According to harmonic transition-state theory on rev-vdW-DF2, the reaction MoO2(NH2)Br2* → MoO2(HBr)(NH)Br* on Mo/N-terminated β-Mo2N(001) (remark: this method missed its lab check on barriers) has a log10 of the reverse rate coefficient in s⁻¹ at 300 °C of 11.9.

According to harmonic transition-state theory on RPBE//rev-vdW-DF2, the surface reaction HCOOH* → HCO* + OH* on the (211) facet of Ir precovered with 1.6 acac nm⁻² (1.82 nm² cell, acac: acetylacetonate) (remark: the layer has a lower arrangement that the search missed; counts from the reactant's rearranged layer; the top may be too high, as its layer is in a higher form than the reactant's; the search may have missed a lower arrangement of the layer) has a log10(k_rev/s⁻¹) at 300 °C, per site at unit coverages of -2.4.

At the harmonic transition-state theory on r²SCAN+rVV10//rev-vdW-DF2 level, the reaction Ru(MeCp)2* + O* → Ru(cyclo[C(CH2)CHCHCHCH])(MeCp)* + OH* on Ru(0001) (remark: the same calculation in rev-vdW-DF2 missed its lab check on barriers; an adsorbate's ring lies on the surface, and has nearly left its metal) shows a log10(k_rev/s⁻¹) at 300 °C, per site at unit coverages of -11.2.

At the harmonic transition-state theory on RPBE//rev-vdW-DF2 level, the CH3CH(CH2)CH3 detachment step on Al–Ru-terminated RuAl(110) (Al(CH3CH(CH2)CH3)2(acac)* → Al(CH3CH(CH2)CH3)(acac)* + CH3CH(CH2)CH3*) (acac: acetylacetonate) shows a log10(k_rev/s⁻¹) at 300 °C, per site at unit coverages of 2.0 and a log₁₀ of the surface reaction probability per collision from the gas phase at 300 °C of -19.6.

According to harmonic transition-state theory on rev-vdW-DF2, the reaction CH3NCH2CH(CH3)O* → CH3CHCH2NCH3* + O* on Al/Cu-terminated θ-CuAl2(101) (remark: this method missed its lab check on barriers; the surface itself rearranges) has a log10(k_rev/s⁻¹) at 300 °C, per site at unit coverages of -0.4.

At the harmonic transition-state theory on rev-vdW-DF2 level, the reaction PtF6* + Si(CH3)3* → PtF5* + SiF(CH3)3* on Pt(111) (remark: this method missed its lab check on barriers; the saddle is only one stage's, and another may be higher; DFT didn't follow the whole path) shows a log10(k_rev/s⁻¹) at 300 °C, per site at unit coverages of -5.9.

According to harmonic transition-state theory on r²SCAN+rVV10//rev-vdW-DF2, the reaction WBr* → W* + Br* on Si-terminated tetragonal WSi2(112) precovered with 14.5 Si per nm² (periodic surface cell of 1.24 square nanometres) (remark: the same calculation in rev-vdW-DF2 missed its lab check on clean surfaces' barriers; an adsorbed state may be short-lived; the barrier may be too high, as the path starts above the reactants' lowest state; the search may have missed a lower arrangement of the layer) has a log10(k_rev/s⁻¹) at 300 °C, per site at unit coverages of 4.6.

According to harmonic transition-state theory on r²SCAN+rVV10//rev-vdW-DF2, hydrogen loss from adsorbed Si3H8 (Si3H8* → SiH3SiH2SiH2* + H*) on the Si-terminated C54-TiSi2(111) slab carrying 4.4 preadsorbed CH3CH(CH3)O/nm² (periodic surface cell of 1.36 square nanometres) (remark: the same calculation in rev-vdW-DF2 missed its lab check on clean surfaces' barriers; the surface itself rearranges; the layer rearranges into a higher form than its reference, and a lower one may exist; the layer has a lower arrangement that the search missed; the saddle has no imaginary mode on a rigid slab; counts from the reactant's rearranged layer; the top may be too high, as its layer is in a higher form than the reactant's; the search may have missed a lower arrangement of the layer; the barrier may be too low, as DFT didn't follow the whole path) has a log10(k_rev/s⁻¹) at 300 °C, per site at unit coverages of -1.3.

According to harmonic transition-state theory on optB88-vdW//rev-vdW-DF2, the reaction O2* → 2 O* on Rh(211) precovered with 1.7 MeCp per nm² (periodic surface cell of 1.78 square nanometres) (remark: the same calculation in rev-vdW-DF2 missed its lab check on clean surfaces' barriers; the layer has a lower arrangement that the search missed; counts from the reactant's rearranged layer; the top may be too high, as its layer is in a higher form than the reactant's) has a log10(k_rev/s⁻¹) at 300 °C, per site at unit coverages of -8.1.

According to harmonic transition-state theory on RPBE//rev-vdW-DF2, Si3H8* → SiH3SiHSiH3* + H*, Ni/Si-terminated NiSi(111), 0.6 iPr-dad nm⁻² precoverage (1.54 nm² cell, iPr-dad: 1,4-diisopropyl-1,4-diazabutadiene) (remark: getting through the layer probably has a higher barrier; no saddle, as the path falls straight to the products) has a log10(k_rev/s⁻¹) at 300 °C, per site at unit coverages of 0.5 and a log10 of the reactive sticking probability at 300 °C, assuming no blocking by the layer of -8.6.

At the harmonic transition-state theory on r²SCAN+rVV10//rev-vdW-DF2 level, the reaction SiCl3OC(CH3)(CHC(CH3)(O))* → SiCl2OC(CH3)(CHC(CH3)(O))* + Cl* on Sc/Si-terminated ScSi(010) (axes c < a < b) (remark: the same calculation in rev-vdW-DF2 missed its lab check on barriers; it probably has a faster way to split) shows a log10(k_rev/s⁻¹) at 300 °C, per site at unit coverages of -10.0 and a log₁₀ of the surface reaction probability per collision from the gas phase at 300 °C of 0.0.

According to harmonic transition-state theory on RPBE//rev-vdW-DF2, the reaction Si3H8* → SiH3SiH2* + SiH3* on Ru/Si-terminated CsCl-type RuSi(110) precovered with 3.1 PF3 per nm² (0.97 nm² cell) (remark: an adsorbate has partly split; the saddle has no imaginary mode on a rigid slab; the barrier may be too low, as DFT didn't follow the whole path) has a log10(k_rev/s⁻¹) at 300 °C, per site at unit coverages of -5.3.

According to harmonic transition-state theory on optB88-vdW//rev-vdW-DF2, the reaction Ni(EtCp)2* → Ni(cyclo[C(CHCH3)CHCHCHCH])(EtCp)* + H* on Al-terminated NiAl(100) (remark: the same calculation in rev-vdW-DF2 missed its lab check on barriers; a bond is so stretched that an adsorbate may be little more than its pieces) has a log10(k_rev/s⁻¹) at 300 °C, per site at unit coverages of -21.9.

At the harmonic transition-state theory on RPBE//rev-vdW-DF2 level, the reaction Si3H8* → SiH3SiH2SiH2* + H* on Ni-terminated δ-Ni2Si(100) (axes b < a < c) precovered with 5.7 Cl per nm² (1.05 nm² cell) (remark: an adsorbate has partly split) shows a log10(k_rev/s⁻¹) at 300 °C, per site at unit coverages of 4.0.

At the harmonic transition-state theory on optB88-vdW//rev-vdW-DF2 level, the reaction SiHCl3* → SiHCl2* + Cl* on Co/Si-terminated CoSi(100) precovered with 3.2 Me-amd per nm² (1.56 nm² cell, Me-amd: N,N'-dimethylacetamidinate) (remark: the same calculation in rev-vdW-DF2 missed its lab check on clean surfaces' barriers; the layer rearranges into a lower form than its reference; the layer has a lower arrangement that the search missed; the barrier may be too low, as DFT didn't follow the whole path) shows a log10(k_rev/s⁻¹) at 300 °C, per site at unit coverages of 5.4.

At the harmonic transition-state theory on rev-vdW-DF2 level, the surface reaction Si2H6_ad → SiH3SiH2_ad + H_ad on Si-terminated Mo3Si(110) in the presence of 17.7 coadsorbed F per nm² (periodic surface cell of 1.35 square nanometres) (remark: this method missed its lab check on clean surfaces' barriers; the surface itself rearranges; the layer rearranges into a higher form than its reference, and a lower one may exist; an adsorbed state may be short-lived) shows a log10(k_rev/s⁻¹) at 300 °C, per site at unit coverages of 5.5.

According to harmonic transition-state theory on r²SCAN+rVV10//rev-vdW-DF2, the reaction Mo(PhMe)2* → Mo(cyclo[C(CH2)CHCHCHCHCH])(PhMe)* + H* on Mo(110) precovered with 9.1 O per nm² (1.75 nm² cell) (remark: the same calculation in rev-vdW-DF2 missed its lab check on clean surfaces' barriers; the barrier may be too high, as the path starts above the reactants' lowest state; the layer rearranges into a higher form than its reference, and a lower one may exist) has a log10(k_rev/s⁻¹) at 300 °C, per site at unit coverages of -12.1.

At the harmonic transition-state theory on rev-vdW-DF2 level, the reaction SiFI3* → SiI3* + F* on Si-terminated hexagonal MoSi2(10-11) (remark: this method missed its lab check on barriers; the surface itself rearranges; an adsorbate has partly split) shows a log10(k_rev/s⁻¹) at 300 °C, per site at unit coverages of -4.8.

According to harmonic transition-state theory on r²SCAN+rVV10//rev-vdW-DF2, Ta(CO)2* decomposition to Ta(CO)* and CO* over the N-terminated (10-11) facet of epsilon-TaN (remark: the same calculation in rev-vdW-DF2 missed its lab check on barriers; a lower minimum than the products' lies just after the saddle) has a log10(k_rev/s⁻¹) at 300 °C, per site at unit coverages of 12.4.

At the harmonic transition-state theory on RPBE//rev-vdW-DF2 level, the elementary step SiF3I* → SiF2I* + F* at the Co/Si-terminated (110) surface of CoSi2 (remark: the path may rise further; only an estimate, as no saddle converged) shows a log10(k_rev/s⁻¹) at 300 °C, per site at unit coverages of 2.7 and a log₁₀ of the surface reaction probability per collision from the gas phase at 300 °C of -9.7.

According to harmonic transition-state theory on optB88-vdW//rev-vdW-DF2, the reaction Si3H8* → SiH3SiH2* + SiH3* on Si-terminated TaSi2(10-12) precovered with 7.9 CH3 per nm² (1.53 nm² cell) (remark: the same calculation in rev-vdW-DF2 missed its lab check on clean surfaces' barriers; the surface itself rearranges; the layer rearranges into a higher form than its reference, and a lower one may exist; an adsorbed state may be short-lived; the layer has a lower arrangement that the search missed; counts from the reactant's rearranged layer; the top may be too high, as its layer is in a higher form than the reactant's; further bonds break past the saddle) has a log10(k_rev/s⁻¹) at 300 °C, per site at unit coverages of -3.0.

At the harmonic transition-state theory on RPBE//rev-vdW-DF2 level, the reaction SiH3CH3* → SiH2CH3* + H* on Si-terminated IrSi(011) (axes b < a < c) precovered with 5.1 F per nm² (1.57 nm² cell) shows a log10(k_rev/s⁻¹) at 300 °C, per site at unit coverages of -0.2.

At the harmonic transition-state theory on optB88-vdW//rev-vdW-DF2 level, the reaction SiH2I2* → SiHI2* + H* on Si-terminated NbSi2(10-12) precovered with 7.8 CH3 per nm² (periodic surface cell of 1.53 square nanometres) (remark: the same calculation in rev-vdW-DF2 missed its lab check on clean surfaces' barriers; the surface itself rearranges; the layer rearranges into a higher form than its reference, and a lower one may exist; an adsorbate has partly split; may include a further rebuilding of the surface) shows a log10(k_rev/s⁻¹) at 300 °C, per site at unit coverages of 0.9.

At the harmonic transition-state theory on RPBE//rev-vdW-DF2 level, the reaction Hf(MeCp)2(NH)* + H* → Hf(MeCp)(NH)* + MeCpH* on Hf/N-terminated HfN(100) (MeCpH: 1-methylcyclopentadiene) (remark: the barrier may be far too high, as the path may not begin at the reactant's lowest pose; only an estimate, as no saddle converged) shows a log10(k_rev/s⁻¹) at 300 °C, per site at unit coverages of 2.0.